Compound	Symmetry	System	Theory	Remark	Result
low quartz (O2Si)	-	silver on the silicon site, substituted fraction x = 1/9	DFT (PBE)	-	total spin magnetic moment of the cell 1 Bohr magnetons; largest on-site spin moment 0.165 Bohr magnetons
YSc2AlN4	R3m	neutral Sc vacancy (site 2 of 2), 32-atom cell	DFT-LDA	doubtful	total spin magnetic moment of the cell 0.239 Bohr magnetons; largest on-site spin moment 0.052 Bohr magnetons
trigonal Cd5HgSe2Te4	P3m1	bismuth on the selenium site (site 2 of 2), substituted fraction x = 1/6	PBE+D3(BJ)	doubtful: the moment doesn't fit the electron count, so bands are partly filled on this k-mesh	total spin magnetic moment of the cell 0.525 Bohr magnetons; largest on-site spin moment 0.084 Bohr magnetons
W2S3Se	P3m1	V substituting for W (site 2 of 4), 8.33% V	PBE+D3(BJ)	doubtful	total spin magnetic moment of the cell 0.171 Bohr magnetons; largest on-site spin moment 0.084 Bohr magnetons
Ba2SnO4	Pbam	In substituting for Sn, 1 in 4	optB88-vdW	doubtful: the moment doesn't fit the electron count, so bands are partly filled on this k-mesh	total spin magnetic moment of the cell 0.778 Bohr magnetons; largest on-site spin moment 0.112 Bohr magnetons
willemite-II N4Si3	I-43d	neutral nitrogen vacancy, supercell of 28 atoms	DFT-LDA	-	total spin magnetic moment of the cell 0.999 Bohr magnetons; largest on-site spin moment 0.090 Bohr magnetons
Ge2SiN4	I-42d	neutral Ge vacancy, 28-atom cell	DFT (PBEsol)	-	total spin magnetic moment of the cell 4 Bohr magnetons; largest on-site spin moment 0.435 Bohr magnetons
triclinic AlGaP2	P1	neutral gallium vacancy (site 2 of 2), supercell of 32 atoms	HSE06 hybrid DFT	doubtful	total spin magnetic moment of the cell 3 Bohr magnetons
tetragonal AlGa2N3	I-4m2	neutral aluminum vacancy, supercell of 30 atoms	DFT (PBEsol)	-	total spin magnetic moment of the cell 3 Bohr magnetons; largest on-site spin moment 0.412 Bohr magnetons
orthorhombic CsNbO6W	Imma	neutral cesium vacancy, supercell of 36 atoms	vdW-DF-cx	-	total spin magnetic moment of the cell 0.941 Bohr magnetons; largest on-site spin moment 0.142 Bohr magnetons
chalcopyrite As2MgSn	-	antimony on the magnesium site, substituted fraction x = 1/8	PBEsol+D3(BJ)	doubtful	total spin magnetic moment of the cell 0.240 Bohr magnetons; largest on-site spin moment 0.022 Bohr magnetons
BiGeSbSe4	-	tin on the antimony site in a sheet, substituted fraction x = 1/4	DFT (PBEsol)	doubtful: the moment doesn't fit the electron count, so bands are partly filled on this k-mesh	total spin magnetic moment of the cell 0.728 Bohr magnetons; largest on-site spin moment 0.048 Bohr magnetons
trigonal MgMnMo2N4	P-3m1	cadmium on the magnesium site, substituted fraction x = 1/4	HSE06 hybrid DFT	-	total spin magnetic moment of the cell 19.33 Bohr magnetons; largest on-site spin moment 3.763 Bohr magnetons
AlSb	-	neutral antimony vacancy, supercell of 32 atoms	DFT (PBEsol)	doubtful	total spin magnetic moment of the cell 0.332 Bohr magnetons; largest on-site spin moment 0.014 Bohr magnetons
Sn2HfGeN4	Cm	Sb substituting for Sn (site 1 of 2), 12.5% Sb	DFT (PBEsol)	doubtful: the moment doesn't fit the electron count, so bands are partly filled on this k-mesh	total spin magnetic moment of the cell 0.679 Bohr magnetons; largest on-site spin moment 0.038 Bohr magnetons
tetragonal O6SnSr2Zr	I4/m	potassium on the strontium site, substituted fraction x = 1/6	DFT (PBE)	doubtful: the moment doesn't fit the electron count, so bands are partly filled on this k-mesh	total spin magnetic moment of the cell 0.794 Bohr magnetons; largest on-site spin moment 0.054 Bohr magnetons
calcite CCaO3	R-3c	nitrogen on the oxygen site, substituted fraction x = 1/24	DFT (PBEsol)	-	total spin magnetic moment of the cell 1 Bohr magnetons; largest on-site spin moment 0.334 Bohr magnetons
monoclinic Ge5N8Si	Pm	gallium on the germanium site (site 5 of 5), substituted fraction x = 1/10	DFT (PBEsol)	doubtful	total spin magnetic moment of the cell 0.257 Bohr magnetons; largest on-site spin moment 0.130 Bohr magnetons
Ga5AlN6	P31m	C substituting for N (site 1 of 3), 16.7% C	DFT-LDA	doubtful	total spin magnetic moment of the cell 0.063 Bohr magnetons; largest on-site spin moment 0.010 Bohr magnetons
WMoSe3Te	P3m1	neutral W vacancy, 24-atom cell	DFT (PBE)	doubtful	total spin magnetic moment of the cell 0.000 Bohr magnetons
rhombohedral AlInO6Sc2	R3	silicon on the aluminum site, substituted fraction x = 1/4	r2SCAN meta-GGA	doubtful	total spin magnetic moment of the cell 0.407 Bohr magnetons; largest on-site spin moment 0.013 Bohr magnetons
monoclinic GaIn4P5	Cm	neutral native gallium interstitial, supercell of 30 atoms	DFT (PBEsol)	doubtful	total spin magnetic moment of the cell 0.142 Bohr magnetons; largest on-site spin moment 0.015 Bohr magnetons
cubic HfOS	P2_13	neutral hafnium vacancy, supercell of 24 atoms	revPBE	doubtful	total spin magnetic moment of the cell 0.200 Bohr magnetons; largest on-site spin moment 0.050 Bohr magnetons
trigonal Al3GaIn2N6	P3m1	zinc on the gallium site, substituted fraction x = 1/4	DFT (PBE)	doubtful	total spin magnetic moment of the cell 0.246 Bohr magnetons; largest on-site spin moment 0.028 Bohr magnetons